DFT results

(101) surface of α-cristobalite SiO2 with 4.9 Q³ silanols/nm², band of the bend of OH bonded to B and Hf (mixed with the bend of OH bonded to Hf and Si; the lower in wavenumber of 2 such; one mode per cell) at the reacting site after the step B-O-H* + HfCl4 → B-O-HfCl3* + HCl (earlier: BCl3 binds at O-H and loses Cl as HCl, then H2O replaces the grafted group's Cl with OH, releasing HCl (twice)), 1.6 nm² per periodic cell by rev-vdW-DF2 (remark: not checked against measurements; the product may have lower forms) -> infrared intensity (per cell, field normal to the surface) 24 km/mol
Si(001)-(2×1) surface covered with adsorbed hydrogen, band of the bend of GeH bonded to Ge and two Si (4 modes per cell) at the reacting site after the step H* + H* → H2(g) (with one atom from each of two neighbouring top atoms that aren't dimerised (GeH-H and GeH-H); each site atom also has an outer H), 2.4 nm² per periodic cell by rev-vdW-DF2 (remark: not checked against measurements; the product may have lower forms) -> infrared intensity (per cell, field normal to the surface) 0.2 km/mol